compound & symmetry & case & functional & result \\
\hline
cubic Ag12W & Im-3, no. 204 & - & HSE03 & density of states N(E) averaged over approximately EF ± 0.4 eV 0.430 states/eV per atom \\
orthorhombic InSb (indium antimonide) & Cmcm, no. 63 & at 4 GPa & DFT-HSE06 & density of states N(E) averaged over approximately EF ± 0.4 eV 0.277 states/eV per atom \\
rhombohedral As2BrCa4H & R-3m, no. 166 & R-3m order with 20% unlike pairs & DFT-PBEsol & density of states N(E) averaged over approximately EF ± 0.4 eV 0.630 states/eV per atom \\
tetragonal CoPd6Si7 & P4/mmm, no. 123 & - & DFT-HSE06 & density of states N(E) averaged over approximately EF ± 0.4 eV 0.290 states/eV per atom \\
trigonal Ge4Ir & P3121, no. 152 & -4.5% biaxial strain in the (0001) plane, other dimensions held & DFT-PBEsol & density of states N(E) averaged over approximately EF ± 0.4 eV 0.251 states/eV per atom; elastic strain energy 71.03 meV atom⁻¹; average in-plane stress (σxx + σyy)/2 (tensile > 0) -16.09 GPa \\
rhombohedral Pt6Ta7 & R-3m, no. 166 & -0.5% uniaxial strain along [11-20] & DFT-PBEsol & density of states N(E) averaged over approximately EF ± 0.4 eV 0.700 states/eV per atom; elastic strain energy 0.556 meV atom⁻¹; uniaxial stress σ (positive in tension) -2.166 GPa \\
orthorhombic ordered ScLaSb0.75As0.25 & Amm2, no. 38 & - & DFT-HSE06 & density of states N(E) averaged over approximately EF ± 0.4 eV 0.718 states/eV per atom \\
Nb4W2Si3Ge & Amm2 & - & r2SCAN+SOC & density of states N(E) averaged over approximately EF ± 0.4 eV 0.556 states/eV per atom \\
cubic ZrB12 (zirconium dodecaboride) & Fm-3m, no. 225 & +2.4% biaxial strain in the (111) plane & DFT-HSE06 & density of states N(E) averaged over approximately EF ± 0.4 eV 0.089 states/eV per atom; elastic strain energy 17.44 meV atom⁻¹; average in-plane stress (σxx + σyy)/2 (tensile > 0) 14.48 GPa \\
Hf6Co4Cu5Au & Amm2 & -1.6% uniaxial strain along [001] & MS0 & density of states N(E) averaged over approximately EF ± 0.4 eV 0.721 states/eV per atom \\
triclinic Au2PbSn3Sr3 & P1, no. 1 & Cm order with 67% unlike pairs & optB88-vdW & density of states N(E) averaged over approximately EF ± 0.4 eV 0.384 states/eV per atom \\
VPt4S3Se7 & P3m1 & - & v2-sregTM & density of states N(E) averaged over approximately EF ± 0.4 eV 0.260 states/eV per atom; near-EF spin polarization 56.83 %; largest atomic spin magnetic moment 1.422 μB \\